Calculated properties

1. disordered RuO2 layer on Ru(0001), with 3.8 OH per nm² (a model of ruthenium's native oxide), reaction Ru(EtCp)2 → C14H17Ru* + H* (by C-H scission, on the surface's metal atoms; Ru(EtCp)2 = bis(ethylcyclopentadienyl)ruthenium) at a full inhibitor layer of (dimethylamino)trimethylsilane (bound by SiMe3(NMe2) + H* → SiC3H9* + C2H7N; 2.5 per nm²), less one molecule per cell,, 1.57 nm² cell, gas at 10 Pa: transition-state theory on rev-vdW-DF2//r²SCAN+rVV10 (remark: not checked against measurements; from a constrained structure, not a true saddle; its electronic state is in doubt; one patch of a glass that a learned potential made; with estimated vibrations) decadic logarithm of the rate coefficient in s⁻¹ for reaction out of the adsorbed state at 250 °C 5.8, log10 of the one-way (forward) rate per site in s⁻¹ at 250 °C, with no reverse reaction -2.1
2. Si0.5Ge0.5(100)-2×1 surface with one chlorine atom bonded to each end of every dimer, reaction Cl* + PH2(tBu) → PH(tBu)* + HCl (PH2(tBu) = (tert-butyl)phosphine), 1.22 nm² cell: optB88-vdW//r²SCAN+rVV10 (remark: r2SCAN+rVV10 missed its lab check on barriers; one random arrangement of the alloy) ΔE‡ relative to the separated reactants 0.31 eV, largest barrier from any local minimum along the path 0.79 eV
3. a-HfO2 with a surface OH coverage of 6.7 per nm², reaction [C6H4N3]* + Hf(NMe2)4 → NMe2* + [C6H4N3]Hf(NMe2)3* (Hf(NMe2)4 = tetrakis(dimethylamido)hafnium) at a full inhibitor layer of benzotriazole (bound by benzotriazole + OH* → C6H4N3* + H2O; 4.2 per nm²), 1.19 nm² cell: r²SCAN+rVV10 (remark: not checked against measurements; from a constrained structure, not a true saddle; one patch of a glass that a learned potential made) ΔE‡ relative to the separated reactants 1.51 eV, energy barrier with respect to the adsorbed state 2.37 eV
4. amorphous Al2O3 with 7.2 OH per nm², reaction SiPh(OMe)3 → SiPh(OMe)2* + OMe* (with one of the surface's OH pulled off it and onto the Si, so that the unit has no bond to the surface; SiPh(OMe)3 = trimethoxy(phenyl)silane), 2.22 nm² cell, gas at 10 Pa: transition-state theory on HSE06-D3(BJ)//r²SCAN+rVV10 (remark: r2SCAN+rVV10 missed its lab check on sticking probabilities; a higher saddle may lie on the way; one patch of a glass that a learned potential made; the slab has a lower form; with estimated vibrations) decadic logarithm of the rate coefficient in s⁻¹ for reaction out of the adsorbed state at 250 °C 1.4
5. germanium (100) surface, 2×1 dimer reconstruction, with one hydrogen atom on each dimer atom, reaction Ge-H* + Ru(EtCp)2 → Ge-Ru(EtCp)* + EtCpH (Ru(EtCp)2 = bis(ethylcyclopentadienyl)ruthenium), 1.28 nm² cell: rev-vdW-DF2//r²SCAN+rVV10 (remark: not checked against measurements) ΔE_r for forming the adsorbed products from the non-interacting reactants 0.62 eV, ΔE_rxn (separated reactants → separated products) 1.76 eV, energy of desorption of the volatile product 1.15 eV
6. bare Co(0001), reaction Ru(cymene)(chd) → Ru(cymene)* + chd* (Ru(cymene)(chd) = (1,3-cyclohexadiene)(p-cymene)ruthenium), 1.47 nm² cell: rev-vdW-DF2//r²SCAN+rVV10 (remark: r2SCAN+rVV10 missed its lab check on barriers; a lower, reacted state exists) energy barrier with respect to the adsorbed state 0.99 eV
7. clean Ir(111) surface, reaction MoF6 → MoF5* + F*, 1.02 nm² cell: r²SCAN+rVV10 (remark: the saddle may be that of another motion) d_TS(Mo–F) of the bond cleaved in the reaction 3.24 angstrom, lower bound for the imaginary normal-mode frequency of the first-order saddle point 46 cm-1, zero-point correction to the TS energy referenced to the separated reactants -0.01 eV
8. amorphous Si3N4 with 4.3 NH2 and 4.3 NH per nm², reaction Ru(tmm)(CO)3 → Ru(tmm)(CO)2* + CO (Ru(tmm)(CO)3 = tricarbonyl(trimethylenemethane)ruthenium) at a full inhibitor layer of octylphosphonic acid (bound by OctPO3H2 + NH2* → PC8H18O3* + NH3; 4.3 per nm²), 1.16 nm² cell, gas at 10 Pa: transition-state theory on r²SCAN+rVV10 (remark: not checked against measurements; a structure isn't fully relaxed; energies may be too low, as the slab itself rearranged; from a constrained structure, not a true saddle; its edge-sharing tetrahedra may be unusually reactive; one patch of a glass that a learned potential made; other bonds change too; the slab has a lower form; with estimated vibrations) base-10 logarithm of the Arrhenius A factor for reaction from the adsorbed precursor state in s⁻¹ at 250 °C 13.5
9. clean Ru(0001) surface, reaction [C5H14NSi]* + Hf(OtBu)4 → OtBu* + [C5H14NSi]Hf(OtBu)3* (Hf(OtBu)4 = tetrakis(tert-butoxo)hafnium) at a full inhibitor layer of (dimethylamino)trimethylsilane (bound by SiMe3(NMe2) → SiC5H14N* + ½ H2; 1.9 per nm²), 1.57 nm² cell, gas at 10 Pa: transition-state theory on optB88-vdW//r²SCAN+rVV10 (remark: not checked against measurements; a structure isn't fully relaxed; from a constrained structure, not a true saddle; with estimated vibrations) decadic logarithm of the rate coefficient in s⁻¹ for reaction out of the adsorbed state at 250 °C -13.1
10. model native oxide of W (amorphous WO3, 4.1 OH per nm²) bearing O-MoCl4* from O-H* + MoCl5 → O-MoCl4* + HCl, reaction MoCl4* + H2 → MoHCl3* + HCl, 1.46 nm² cell: r²SCAN+rVV10 (remark: one patch of a glass that a learned potential made; the precursor's own reaction is doubtful) d_TS(H–Cl) of the bond formed in the reaction 1.33 angstrom, d_TS(Mo–H) of the bond formed in the reaction 1.71 angstrom, H-H separation in the transition state, bond broken in the reaction 1.47 angstrom, d_TS(Mo–Cl) of the bond cleaved in the reaction 2.75 angstrom, lower bound for the imaginary normal-mode frequency of the first-order saddle point 451 cm-1, zero-point correction to the TS energy referenced to the separated reactants 0.10 eV
11. clean Cu(111) surface, reaction HfCp(NMe2)3 → C11H22HfN3* + H* (by C-H scission; HfCp(NMe2)3 = (cyclopentadienyl)tris(dimethylamido)hafnium) at a full inhibitor layer of butanoic acid (bound by nPrCOOH → C4H7O2* + ½ H2; 6.1 per nm²), less one molecule per cell,, 1.48 nm² cell: optB88-vdW//r²SCAN+rVV10 (remark: not checked against measurements; a product has no bond to the surface, and might desorb; the inhibitors move aside, over an unknown barrier) ΔE_r for forming the adsorbed products from the non-interacting reactants 0.76 eV
12. (0001)-oriented wurtzite ZnO with a hydroxyl-terminated surface carrying 5.6 bridged OH groups/nm², reaction O-H* + Hf(NMe2)4 → O-Hf(NMe2)3* + HNMe2 (Hf(NMe2)4 = tetrakis(dimethylamido)hafnium) at a full inhibitor layer of (dimethylamino)trimethylsilane (bound by SiMe3(NMe2) + H* → SiC3H9* + C2H7N; 2.8 per nm²), less one molecule per cell,, 1.44 nm² cell: r²SCAN+rVV10 (remark: not checked against measurements; other bonds change too; the polar slab has an unscreened field) ΔE‡ relative to the separated reactants -1.33 eV, energy barrier with respect to the adsorbed state 0.61 eV, ΔE_TS = E_TS(with inhibitor) − E_TS(without inhibitor), best site on each surface 1.69 eV, ΔE_r for forming the adsorbed products from the non-interacting reactants -1.69 eV, ΔE_rxn (separated reactants → separated products) -1.29 eV
13. clean W(110) surface, reaction WOCl4 → WOCl3* + Cl* at a full inhibitor layer of aniline (bound by aniline → C6H6N* + ½ H2; 2.7 per nm²), 1.48 nm² cell, gas at 10 Pa: transition-state theory on rev-vdW-DF2//r²SCAN+rVV10 (remark: not checked against measurements; each molecule is taken to wait as the bound ion; from a constrained structure, not a true saddle; the adsorbed precursor is ionized, so this holds only at about one per cell; with estimated vibrations) Arrhenius activation energy of the reaction from the adsorbed state at 400 °C 0.46 eV, decadic logarithm of the rate coefficient in s⁻¹ for reaction out of the adsorbed state at 400 °C 8.8, log10 of the one-way (forward) rate per site in s⁻¹ at 400 °C, with no reverse reaction 4.0
14. bare TiN(100), reaction MoCl5 → MoCl4* + Cl* at a full inhibitor layer of pentanenitrile (bound by BuCN → C5H8N* + ½ H2; 2.8 per nm²), less one molecule per cell,, 1.78 nm² cell, gas at 10 Pa: transition-state theory on rev-vdW-DF2//r²SCAN+rVV10 (remark: not checked against measurements; an unconfirmed saddle; its electronic state is in doubt; the product can fall back, so it assumes a further step that takes 1 s; with estimated vibrations) base-10 logarithm of the per-site net rate in s⁻¹ at 250 °C, assuming no competing reactions 1.5, base-10 logarithm of the per-site net rate in s⁻¹ at 400 °C, assuming no competing reactions 1.2, base-10 logarithm of the per-site net rate in s⁻¹ at 550 °C, assuming no competing reactions 1.1
15. a-SiO2 with a surface OH coverage of 4.1 per nm², reaction [C7H17NO2Si]H* + Ru(EtCp)2 → [C7H17NO2Si]Ru(EtCp)* + EtCpH (Ru(EtCp)2 = bis(ethylcyclopentadienyl)ruthenium) at a full inhibitor layer of (3-aminopropyl)triethoxysilane (bound by APTES + H* → SiC7H18NO2* + C2H6O; 1.4 per nm²), 1.45 nm² cell, gas at 10 Pa: transition-state theory on r²SCAN+rVV10 (remark: not checked against measurements; an unconfirmed saddle; one patch of a glass that a learned potential made; the slab has a lower form; with estimated vibrations) Arrhenius activation energy of the reaction from the adsorbed state at 250 °C 2.58 eV, log10 of the rate constant of the reverse reaction in s⁻¹ at 250 °C 10.1, log10 of the reaction probability at 250 °C -24.8
16. OH-covered wurtzite CoO(0001) (5.7 bridging OH/nm²) as a model for the native oxide on Co, reaction O-[C6H11]* + MoO2Cl2 → O-MoOCl2(O[C6H11])* at a full inhibitor layer of 3-hexyne (bound by hexyne + H* → C6H11*; 2.8 per nm²), less one molecule per cell,, 1.40 nm² cell, gas at 10 Pa: transition-state theory on HSE06-D3(BJ)//r²SCAN+rVV10 (remark: not checked against measurements; an unconfirmed saddle; its electronic state is in doubt; other bonds change too; the product can fall back, so it assumes a further step that takes 1 s; with estimated vibrations) base-10 logarithm of the per-site net rate in s⁻¹ at 250 °C, assuming no competing reactions -11.4, base-10 logarithm of the per-site net rate in s⁻¹ at 400 °C, assuming no competing reactions -7.7, base-10 logarithm of the per-site net rate in s⁻¹ at 550 °C, assuming no competing reactions -7.6